formula	space group	system	method	remark	magnetic moment per atom [μB/atom]
tetragonal Np$_{2}$Se$_{5}$	P4$_{2}$/nmc	(0 0 1) slab, 15.5 Å thick	rVV10	doubtful: the k-mesh, or the interpolation on it, may be too coarse	0.94
monoclinic TaFeSr$_{2}$O$_{6}$	P2$_{1}$/c	-	HSE06	not the ground state	0.50
ZrCoPt2	-	(100) film, about 8 Å thick ({110} on the underlying tetragonal axes), with Ir for the outermost Co	PBEsol	-	0.17
tetragonal CrPdO$_{4}$	I4$_{1}$md	(1 0 0) slab, 9.5 Å thick	HISS	-	0.22
K2NiF4-type CrSr$_{2}$O$_{4}$	-	-	v2-sregTM	-	0.29
Fe2Rh6B	Fm-3m	(111) surface, 13.4 Å film	PBEsol	-	0.91
monoclinic Ni$_{5}$Pt$_{6}$Mn	P2/m	(0 0 1) slab, 12.9 Å thick	HSE06	-	1.02
Ni	Fm-3m	(111) surface, 6.0 Å film	PBEsol	-	0.65
cubic ZnIrCrTi	F-43m	(1 1 0) slab, 10.7 Å thick	LDA	-	0.64
tetragonal Ga$_{2}$Co$_{3}$Fe	P4/mmm	(1 0 1) slab, 5.4 Å thick	r2SCAN	doubtful	1.21
Ce2GeBr2	P-3m1	-	r²SCAN+D3(BJ)	doubtful: the cell isn't fully relaxed	0.40
trigonal Co$_{3}$Ru	P-3m1	(10-10) slab, 6.7 Å thick	r2SCAN	-	1.43
monoclinic Hf$_{3}$Fe$_{2}$Si$_{4}$	C2/m	(0 1 0) slab, 3.9 Å thick	PBEsol	-	0.34
Fe6Co5Ni	P-3m1	(10-10) surface, 6.9 Å film	HSE06	-	2.42
monoclinic Nb$_{2}$Fe$_{2}$O$_{7}$	C2/m	(0 1 0) slab, 4.0 Å thick	HSE06	-	0.73
monoclinic CrAs$_{2}$	C2/m	(1 0 0) slab, 11.5 Å thick	r2SCAN	-	0.36
monoclinic VZrHfS$_{6}$	Cm	2D slab, 1L	HSEsol	-	0.11
triclinic V$_{2}$NiF$_{12}$	P-1	-	r2SCAN	-	0.13
tetragonal In$_{2}$FeSe$_{4}$	I-42m	(1 0 1) slab, 15.4 Å thick	r2SCAN	-	0.57
D019 PtCo$_{3}$	-	(0001) slab, 4.1 Å thick	TASK	-	1.71
monoclinic NdP$_{5}$	P2$_{1}$/m	(0 0 1) slab, 10.4 Å thick	PBEsol	-	0.51
orthorhombic NiCo$_{5}$Mn$_{6}$	Immm	-	LDA	-	2.11
orthorhombic VNbO$_{4}$	Pmc2$_{1}$	-	LDA	-	0.33
CrMn2Ni	P4/mmm	-	PBEsol	doubtful	1.05